Calculated properties

TlLuS2 (P6_3/mmc) by r²SCAN+rVV10 → ρ_calc 7.51 g/cm³, energy relative to competing phases -45 meV/atom, cohesive energy 4.96 eV/atom
LuO(OH) (P21/m) by r²SCAN → ρ_calc 8.35 g/cm³, energy relative to competing phases -19 meV/atom, cohesive energy 5.93 eV/atom
Li2CdCl4 (I-42m), spin-restricted by r²SCAN → ρ_calc 2.57 g/cm³
Na3NbI2F6 (P-3) by r²SCAN+rVV10 → ρ_calc 3.54 g/cm³, energy relative to competing phases 21 meV/atom, cohesive energy 4.25 eV/atom
Ba2ScInO5 (Ima2) by r²SCAN → ρ_calc 5.74 g/cm³, energy relative to competing phases 10 meV/atom, cohesive energy 5.62 eV/atom
SrSnAs2O6 (R-3) by r²SCAN → ρ_calc 5.20 g/cm³, cohesive energy 4.63 eV/atom
CsNaBe2P2 (P-3m1) by BEEF-vdW → ρ_calc 3.14 g/cm³
AcPaO4 (Cmc2_1) by r²SCAN+rVV10 → ρ_calc 8.59 g/cm³, cohesive energy 7.54 eV/atom
NdNiIn2 (Cmcm) by r²SCAN → ρ_calc 8.27 g/cm³, energy relative to competing phases -1 meV/atom, DOS at the Fermi level 0.55 per eV per atom
K2TiTeO6 (R3) by r²SCAN → ρ_calc 3.94 g/cm³, energy relative to competing phases -13 meV/atom, cohesive energy 4.69 eV/atom
CsPt (R-3m) by optB86b-vdW → ρ_calc 7.80 g/cm³, DOS at the Fermi level 0.34 per eV per atom
ZnSc2O4 (Fd-3m) by r²SCAN → ρ_calc 4.38 g/cm³, energy relative to competing phases 41 meV/atom, cohesive energy 6.17 eV/atom
Ba3MgS3Br2 (P63/mcm) by r²SCAN → ρ_calc 4.59 g/cm³, energy relative to competing phases 76 meV/atom, cohesive energy 4.37 eV/atom
Ac2BiI2 (R-3m) by vdW-DF3-opt2 → ρ_calc 7.12 g/cm³, energy relative to competing phases 12 meV/atom, DOS at the Fermi level 0.37 per eV per atom
cadmium orthogermanate (Pna2_1) by r²SCAN → ρ_calc 6.53 g/cm³, energy relative to competing phases 30 meV/atom, cohesive energy 4.02 eV/atom; vs measured: Cd2GeO4 (olivine, Pnma): density = 6.4 g/cm³ (direct density measurement)
GdRhSi3 (I4mm) by r²SCAN → ρ_calc 6.73 g/cm³, energy relative to competing phases -11 meV/atom, cohesive energy 5.50 eV/atom, DOS at the Fermi level 0.31 per eV per atom
TiOs2Ga2 (I4/mmm) by r²SCAN → ρ_calc 13.24 g/cm³, energy relative to competing phases 14 meV/atom, cohesive energy 5.79 eV/atom
Cs3Sb2I9 (P-3m1) by r²SCAN+rVV10 → ρ_calc 4.70 g/cm³, energy relative to competing phases -46 meV/atom, cohesive energy 2.53 eV/atom
Zn3S2F2 (C2/c) by r²SCAN+rVV10 → ρ_calc 4.35 g/cm³, cohesive energy 3.49 eV/atom
mercury(II) sulfate (I4_1/amd) by r²SCAN+rVV10 → ρ_calc 6.40 g/cm³, cohesive energy 3.65 eV/atom; vs measured: HgSO4 (rhombic, Pmn21): density = 6.47 g/cm³ (293 K)
PbCuI3 (P6_3mc) by r²SCAN+rVV10 → ρ_calc 6.07 g/cm³, cohesive energy 2.78 eV/atom
LiSbTeO6 (R3) by r²SCAN+rVV10 → ρ_calc 5.99 g/cm³, energy relative to competing phases 13 meV/atom, cohesive energy 4.17 eV/atom
B20 PtAl (P213) by r²SCAN → ρ_calc 12.70 g/cm³, energy relative to competing phases -82 meV/atom, cohesive energy 5.75 eV/atom, DOS at the Fermi level 0.14 per eV per atom; vs measured: density = 12.8 g/cm³ (X-ray)
ZrAu2 (I4/mmm) by r²SCAN → ρ_calc 14.31 g/cm³, energy relative to competing phases -36 meV/atom, cohesive energy 4.82 eV/atom, DOS at the Fermi level 0.34 per eV per atom